Simulation summary

Compound  Symmetry  Theory  Magnetic moment per atom [μB per atom]
AgYS2  P-3m1  r2SCAN+rVV10  0.00
LuLaS3  Pnma  r2SCAN  0.00
CaZnS4C4N4  C2  r2SCAN  0.00
AlIrLi2  F-43m  PBE  0.00